{"compound": "Pt2Nb3Ti4", "system": "thin film exposing the (10-10) face, thickness t ≈ 8 Å (ordered-cell indices)", "method": "DFT (PBEsol)", "calculated band gap [eV]": 0.0}